DFT results

ErCdNpO6 (P4_2nm) by r²SCAN (remark: 4f levels left out) => formation energy per atom including spin-orbit coupling -2.764 eV atom⁻¹
Ho2UN4 (Pbam) by r²SCAN (remark: 4f levels left out) => formation energy per atom including spin-orbit coupling -1.902 eV atom⁻¹